Calculations on CdGePSb in R3m, no. 160 with PET-OMAD-S (machine-learned potential) yield an elastic stiffness coefficient c11 of 38.37 GPa, an elastic stiffness coefficient c12 of 71.48 GPa, an elastic stiffness coefficient c13 of 36.94 GPa, an elastic stiffness coefficient c33 of 91.00 GPa and an elastic stiffness coefficient c44 of 19.11 GPa.
Calculations on Ti₃ZrO₈ in Cmmm, no. 65 (+4.5% [100]/[010] shear strain) with r2SCAN+D3(BJ)-ATM yield a lowest zone-centre optic mode frequency (negative when imaginary) of -97.53 cm^-1.
Calculations on a sheet of W3MoS7Te (-1.2% biaxial strain in its plane) with PET-OMat-S (machine-learned potential) yield a strain energy of 4.030 meV atom⁻¹ and a mean normal membrane stress (tension positive) of -1.834 N/m.
With PBE, we obtain for Ga₄InAs₅ in Imm2, no. 44 a distance from indium to the furthest atom in its first coordination sphere of 2.661 Å.
Calculations on Mn₃Mg₂LiO₈ in R3m, no. 160 (at 15 gigapascals) with r2SCAN yield a net spin moment of 0.57 Bohr magnetons per atom.
Calculations on h-boron nitride (-1% [11-20] uniaxial strain) with rev-vdW-DF2 yield a strain energy of 2.443 meV atom⁻¹ and an axial stress under uniaxial loading (tensile positive) of -8.573 GPa.
Calculations on Al₇Ni in I4/mmm, no. 139 with PBE yield a N(E) within ~0.2 eV of E_F of 0.324 states/eV per atom.
Calculations on chalcopyrite AgGaS2 in I-42d (started as I-42d) with PBEsol yield a lowest zone-centre optic mode frequency (negative when imaginary) of 33.84 cm^-1.
With PBEsol, we obtain for CdPb2Te3 in C2 an enthalpy of formation of -0.31 eV atom⁻¹.
Calculations on Ga₆Se₅S in Cm, no. 8 with PBE+D3 yield an average electron effective mass of 0.12 m_e.
Calculations on WAsBr in P-3m1, no. 164 with MS2 yield a N(E) within ~0.4 eV of E_F of 0.204 states/eV per atom.
With PBE, we obtain for Mo₄NbTaP₆ in Cm, no. 8 (-3% biaxial strain parallel to (100)) (remark: doubtful: the average over energy may be far from the value at the Fermi level itself, and can even change the other way) a N(E) within ~0.4 eV of E_F of 0.432 states/eV per atom.
Calculations on AlGa₅In₂N₈ in Cm, no. 8 (+4.5% biaxial strain parallel to (100)) with PBEsol yield an average electron effective mass of 0.11 m_e.
Calculations on Cs2ZnBr4 in Pnma (+0.5% uniaxial strain along [010]) with HSE06@PBE yield a calculated direct gap E_g,dir of 5.083 eV.
With PBE, we obtain for SnTiS₄ in P3m1, no. 156 (remark: doubtful) a hole conductivity effective mass (directional harmonic mean) of 0.243 m_e.
Calculations on Ni₄As₃Bi in Pmm2, no. 25 with PBE (remark: without LO-TO splitting) yield a top zone-centre optical mode of 270 cm^-1.
With PBE, we obtain for magnesium metasilicate (MgSiO₃) in Cm, no. 8 an average electron effective mass of 0.43 m_e.
With HSE06+D3(BJ)-ATM, we obtain for AlSc₄N₅ in I4/mmm, no. 139 a calculated energy band gap of 1.07 eV.
Calculations on SrCaRuO4 in I4mm with HSE06 yield a calculated energy band gap of 0.00 eV.
With PBE, we obtain for TiZr₂Hf₃N₆ in Cm, no. 8 (+0.5% [100] uniaxial strain) a N(E) within ~0.4 eV of E_F of 0.353 states/eV per atom, a strain energy of 0.334 meV atom⁻¹ and an axial stress under uniaxial loading (tensile positive) of 2.189 GPa.
With rSCAN, we obtain for ZrSb2 in Fddd (remark: doubtful: it includes the strain energy of another functional's geometry) an enthalpy of formation of -0.44 eV atom⁻¹.
With PBEsol, we obtain for Y₂GeSiO₇ in Cm, no. 8 (+0.75% biaxial strain parallel to (010)) a calculated energy band gap of 4.28 eV.
With GFN1-xTB (tight binding), we obtain for Ge₃C in P3m1, no. 156 a K_0 of 95 GPa.
Calculations on WMoO4 in Cmmm (-1.5% uniaxial strain along [010]) with PBE yield a calculated energy band gap of 0.00 eV.